We ran DFT-r2SCAN on extra O atom at an interstitial site near the amorphous HfO2/amorphous InGaZn4O7 interface (4.3 Å into the amorphous HfO2 from interface 1, bonded to 2 Hf + 1 O at charge +2, bonded to 3 Hf at charge -2, Fermi level at the VBM of amorphous InGaZn4O7, against O2 molecules) (remark: one site in one model; not checked against measurements) and found that its defect formation energy in charge state 0 is 0.05 eV.

When one triplet O2 molecule in amorphous Si44N62H26 (a model of SiN:H at 20 at.% H concentration) (at the diffusion-path bottleneck for a single cell, surrounding ring of 8 Si and 8 N, nearest atom of the undisturbed glass 1.37 Å from the centre, closest gas–glass pair O–H at 1.90 Å) is calculated with transition-state theory on r2SCAN+rVV10 (remark: not checked against measurements; the glass is a bond-switching model; the search can miss sites where the gas takes an electron or reacts; for the intact gas, which may also react with the glass; uncertain by an order of magnitude or more; a real film may be far more permeable), the log₁₀[P/(mol m⁻¹ s⁻¹ Pa⁻¹)] (that cell, dilute gas, 25 °C) is -42.6, the log₁₀[P/(mol m⁻¹ s⁻¹ Pa⁻¹)] (that cell, dilute gas, 200 °C) is -32.7 and the log₁₀[P/(mol m⁻¹ s⁻¹ Pa⁻¹)] (that cell, dilute gas, 400 °C) is -27.6.

When the gas-phase dissociative electron attachment e⁻ + SiHEt3 → SiHEt2 + C2H5⁻ is calculated with B2GP-PLYP-D3(BJ)//ωB97X-D3(BJ) (remark: not checked against measurements), the thermochemical threshold Eth(0 K) is 3.97 eV.

When adsorbed H2O2 on clean TiN(100) (coverage 0.86 per nm², reacted: split into 2 × OH (on Ti), 1 O-O bond opened) is calculated with rev-vdW-DF2 (remark: the same calculation in r2SCAN+rVV10 missed its lab check; other products may be lower), the reaction energy for chemisorption from the gas, with reaction at the surface (negative = exothermic) is -5.48 eV.

We ran r2SCAN molecular dynamics on one impact of a neutral 25 eV He atom on pristine tungsten (100) surface (normal incidence, impact parameters 0.42 Å to top-layer W and 1.76 Å to W at depth 1.5 Å, slab at 0 K, depth measured from the topmost host atom, positive inward) (remark: one trajectory, not a mean) and found that its kinetic energy of the target slab 0.4 fs into the simulation is 0.00 eV, its kinetic energy of the target slab 2.2 fs into the simulation is 0.00 eV, its kinetic energy of the target slab 4.1 fs into the simulation is 0.00 eV, its kinetic energy of the target slab 6 fs into the simulation is 0.00 eV, its kinetic energy of the target slab 8.5 fs into the simulation is 0.34 eV and its kinetic energy of the target slab 11 fs into the simulation is 1.45 eV.

When HfCl4 adsorbed on a full inhibitor layer of 3-hexyne (bound by hexyne → C6H9* + H*; 2.6 per nm²), less one molecule per cell, on clean (001) surface of C54-TiSi2 (surface cell area 1.57 nm²) is calculated with r2SCAN+rVV10 (remark: not checked against measurements; the slab has a lower form), the non-dissociative adsorption energy (negative if bound) is -3.29 eV.

We ran PBEsol ΔSCF on r2SCAN+rVV10 geometries on a C atom (in C12H27HfO3; bonded to 3 H and C; one of 9 alike) of the adsorbed product of the step N-H* + Hf(OtBu)4 → N-Hf(OtBu)3* + tBuOH on β-Si3N4(0001) surface with 6.0 NH2 and 6.0 NH groups per nm² (adsorbed at an areal density of 0.67/nm²) (remark: its lab check passed, but had no case like this; the product may have lower forms) and found that its C 1s core-level binding energy (CLBE, from the surface's pre-adsorption vacuum level, aligned to one measured peak) is 288.96 eV.

We ran scalar-relativistic CCSD(T) on a neutral K atom interacting with a neutral Tl atom in vacuum (collision treated classically, repulsive wall only, lowest state found, as a function of relative translational energy) (remark: not checked against measurements) and found that its momentum-transport cross section for collisions at 100 eV is 4.87 Å², its momentum-transport cross section for collisions at 300 eV is 2.93 Å², its momentum-transport cross section for collisions at 1000 eV is 1.57 Å² and its momentum-transport cross section for collisions at 3000 eV is 0.815 Å².

When the gas-phase reaction SiH(CH3)3 + N2H4 → SiH(CH3)2(NHNH2) + CH4 is calculated with transition-state theory with Eckart tunneling on CCSD(T)//ωB97X-D3(BJ) (remark: the same calculation in ωB97M-V missed its lab check on rates), the log₁₀ of the second-order rate constant (cm³ molecule⁻¹ s⁻¹) in the infinite-pressure limit at 100 °C is -41.4, the log₁₀ of the second-order rate constant (cm³ molecule⁻¹ s⁻¹) in the infinite-pressure limit at 200 °C is -35.7, the log₁₀ of the second-order rate constant (cm³ molecule⁻¹ s⁻¹) in the infinite-pressure limit at 300 °C is -31.8 and the log₁₀ of the second-order rate constant (cm³ molecule⁻¹ s⁻¹) in the infinite-pressure limit at 400 °C is -29.1.

We ran r2SCAN on r2SCAN+rVV10 geometries on an O atom (in C4H10AlO4; bonded to O and Al) of the adsorbed product of the step O-AlMe(OiPr)* + O3 → O-Al(OiPr)(OOOMe)* (earlier: AlMe2(OiPr) monomer binds at O-H and loses Me as CH4) on α-cristobalite SiO2(101) with 4.9 single silanols per nm² (coverage 0.61 per nm²) (remark: the product may have lower forms; less sure, as electrons probably drifted into a level that the hole pulls down) and found that its Bader charge of O with the core hole (hole charge included) is -0.36 e and its increase in the adsorbate's Bader electron population with the core hole (an overestimate of the charge transfer) is 0.11.

When wurtzite Al0.75Sc0.25N with Hf on 6.25% of the cation sites and compensating vacancies on 2.08% of the cation sites ((0001) film at +2% biaxial strain, one quasi-random Al32Sc12Hf3N48 cell, single domain) is calculated with r2SCAN+rVV10, the clamped-ion elastic constant C33 is 353 GPa.

We ran ωB97M-V//PBE0-D3(BJ) in PySCF on the gas-phase reaction GaH3(PMe3) → GaH3 + PMe3 (remark: this method missed its lab check) and found that its BDE_298 is 95.8 kJ mol⁻¹.